Calculated properties

crystal & case & method & remark & result \\
\hline
clean copper (111) surface & inhibitor layer of trimethoxy(propyl)silane (bound by Si(nPr)(OMe)3 → SiC6H15O3* + ½ H2), 1.48 nm² cell & rev-vdW-DF2//r2SCAN+rVV10 & r2SCAN+rVV10 missed its lab check on layers' densities and losses; the full layer is bonded otherwise than a lone molecule; the full layer is unfavourable at 200 °C and 100 Pa; this layer may not form & saturation coverage (until sites run out or further molecules gain over 0.5 eV less than the first) 2.0 molecules per nm² \\
clean TiN(100) surface & inhibitor layer of 1,2,4-triazole (bound by triazole → C2H2N3* + ½ H2), 1.78 nm² cell & rev-vdW-DF2//r2SCAN+rVV10 & r2SCAN+rVV10 missed its lab check on layers' densities and losses & saturation coverage (until sites run out or further molecules gain over 1.2 eV less than the first) 5.6 molecules per nm² \\